Simulation summary

formula & space group & theory & remark & formation energy [eV/atom] & experimental value \\
\hline
InSn$_2$ & I4/mmm & rMS-RPBEl & doubtful: it includes the strain energy of another functional's geometry & 0.01 & - \\
ScHfN & P$\bar{6}$m2 & LDA & - & -1.53 & - \\
Sr4ZnAu & P4/mmm & HSE06 & doubtful: it includes the strain energy of another functional's geometry & -0.19 & - \\
HfZrNbN$_3$ & P6$_3$mc & PET-OMat-S (machine-learned potential) & - & -1.53 & - \\
YNiSi & P$\bar{6}$m2 & AM05 & - & -0.82 & - \\
CdIn$_2$SiAsP$_3$ & Cm & r2SCAN & - & -0.32 & - \\
V$_4$MoAl & P4/mmm & r2SCAN & - & -0.14 & - \\
Rb2TaCl6 & Fm-3m & r2SCAN & - & -1.90 & Rb2TaCl6 (phase not stated): formation enthalpy -1669 kJ/mol, or -1.922 eV/atom (single crystal, 298 K) \\